DFT results

r2SCAN+SOC gives an aluminum dopant on a gallium site (AlGa) in rock salt GaTe in No. 225 (site fraction 1/27) (remark: doubtful) a DOS within ~0.4 eV of E_F of 0.446 states/eV per atom.
DFT-PBEsol gives neutral antisite titanium on the platinum sublattice (TiPt) (next to 6 Ni, 2 Pt and 4 Ti) in orthorhombic Ti₂Pt₃Ni₃ intermetallic in No. 47 (pure-element reservoirs, 32-atom supercell) an E_form of 1.38 eV.
DFT-PBEsol gives KTlCl2 in R-3m a theoretical largest energy gap near the Fermi level of 3.525 eV and a theoretical HOMO-LUMO gap of 3.525 eV.
optPBE-vdW gives a germanium dopant on an aluminum site (GeAl) in tetragonal WZnAl₂ intermetallic in No. 139 (site fraction 1/18) an energy of substitution of 0.90 eV.
DFT-PBEsol predicts that a neutral Mo-on-V antisite in V2MoFe in P4/mmm (32-atom cell, from the pure elements) has an E_form of 0.69 eV.
r2SCAN+D3(BJ) predicts that monoclinic hafnium zirconium niobium sulfide Hf₂ZrNbS₈ in No. 6 has a unit-cell edge length a of 5.855 Å, a unit cell dimension b of 3.565 Å, a c-axis lattice parameter of 12.40 Å, a theoretical density of 5.115 g/cm³, a mean distance to the closest neighbouring atom of 2.512 Å and an angle between the a and c axes of the conventional cell of 90.09 deg.
DFT-PBEsol predicts that the (0001) rhombohedral Ni₃Se₂ surface in No. 155 (film thickness 19.0 Å) has a surface energy γ of 1.41 J/m2.
r2SCAN+SOC gives a neutral Pt vacancy in Mg2PtPd in Cmmm (32-atom cell) a DOS within ~0.4 eV of E_F of 0.257 states/eV per atom.
DFT-PBEsol predicts that a neutral O vacancy in RbLiWO4 in I-4 (28-atom cell, from the pure elements) has an E_form of 5.04 eV.
HSE06+D3(BJ) gives ZrTiTe4 in P2/m a DOS within ~0.4 eV of E_F of 0.256 states/eV per atom.
r2SCAN+rVV10 gives the (110) surface of Ir4Ni5 in I4/mmm (5.5 Å film) a vacuum work function of 5.27 eV.
M06-SX predicts that monoclinic ordered Cd₀.₅Zn₀.₅O in No. 12 has a theoretical E_gap of 1.74 eV.
DFT (LDA) gives the (10-10) rhombohedral ZnCN₂ surface in No. 166 (film thickness 9.3 Å) a valence band maximum below the vacuum level of 5.37 eV.
LAK gives the (001) cubic RuSeTe surface in No. 198 (film thickness 6.2 Å) a valence band maximum below the vacuum level of 4.99 eV.
HSE12s gives the (110) full-Heusler Sr₂AuBi surface (film thickness 13.9 Å) a theoretical E_gap of 0.24 eV.
DFT-r2SCAN gives an atomically thin sheet of monoclinic NbAsSe₅ in No. 11 (1L) a DOS within ~0.2 eV of E_F of 0.362 states/eV per atom.
DFT-HSE06 gives a neutral interstitial carbon atom (Cᵢ) in tetragonal lanthanum platinum zinc silicide LaPt₂ZnSi in No. 129 (30-atom simulation cell) a DOS within ~0.4 eV of E_F of 0.442 states/eV per atom.
DFT (LDA) gives the (100) monoclinic Zn₂Ge₃O₈ surface in No. 12 (film thickness 14.4 Å) a CBM depth below vacuum of 4.27 eV.
DFT-PBEsol gives a gold dopant on a nickel site (AuNi) in cubic CrMn₂Ni intermetallic in No. 225 (site fraction 1/8) (remark: doubtful) a unit-cell edge length a of 5.692 Å, an average distance from the dopant site to its 8 nearest neighbors of 2.568 Å and a volume change per atom of 2.445 %.
GAM predicts that Pb5SSe2Te2 in I4mm (remark: doubtful: it includes the strain energy of another functional's geometry) has a formation energy from the elements of -0.32 eV atom⁻¹.
DFT-r2SCAN predicts that Hf3TaMn4 in P4/mmm (remark: doubtful) has a formation energy from the elements of -0.02 eV atom⁻¹.
PET-MAD-S 1.6+D3(BJ) (machine-learned potential) gives trigonal Sc₃Ag₃TeSe₅ in No. 157 a formation energy from the elements of -1.24 eV atom⁻¹.
r2SCAN-L gives Au2InSbO4 in P2/m (remark: doubtful: it includes the strain energy of another functional's geometry) an excess enthalpy over a mechanical mixture of R-3m AuInO₂ and R-3m AuSbO₂ of -18.06 meV atom⁻¹.
r2SCAN+SOC gives Ag substituting for In (11-fold site) in ZrPtIn5 in P4/mmm (1 in 20) a DOS within ~0.4 eV of E_F of 0.387 states/eV per atom.
mTASK predicts that the (010) monoclinic Ba₂PdPH surface in No. 11 (film thickness 8.8 Å) (remark: doubtful: the result may have an error that comes from the set-up or the analysis) has a theoretical direct gap E_g,dir of 1.992 eV.
DFT (LDA) gives monoclinic actinium yttrium thallium selenide AcYTl₂Se₄ in No. 10 a theoretical largest energy gap near the Fermi level of 0.950 eV and a theoretical HOMO-LUMO gap of 0.950 eV.
MACE-MPA-0 (machine-learned potential) predicts that orthorhombic ordered RbI₀.₂₅Cl₁.₇₅ in No. 38 has a volume per atom of 39.5 Å³ per atom.
PET-OMAD-S (machine-learned potential) predicts that a germanium dopant on an arsenic site (GeAs) in tetragonal barium tantalum ruthenium arsenide BaTaRuAs₂ in No. 119 (site fraction 1/10) has an energy of substitution of 0.71 eV.
DFT-r2SCAN gives an atomically thin sheet of monoclinic vanadium tin selenide VSnSe₄ in No. 12 (1L) a magnetic moment per atom of 0.19 μ_B/atom.
PBEsol+DMFT predicts that Hf substituting for Pt in L12 FePt3 in Pm-3m (1 in 24) (remark: not the ground state) has a largest local d moment surviving at long times in the paramagnet of 2.842 Bohr magnetons and an instantaneous d-shell moment (maximum over sites) of 2.994 Bohr magnetons.
r2SCAN+rVV10 gives substitutional cobalt (CoSi) (site 1 of 3) in open-framework Si (Si24) (site fraction 1/60) a total magnetization of the cell of 1 Bohr magnetons and a maximum local spin moment of 0.954 Bohr magnetons.
HSEsol+SOC predicts that the (0001) surface plane of hexagonal BaAu₃Bi₃ intermetallic in No. 176 (film thickness 7.2 Å) (remark: doubtful: the gap is so narrow that the bands may be crossed or inverted) has a theoretical direct gap E_g,dir of 0.436 eV.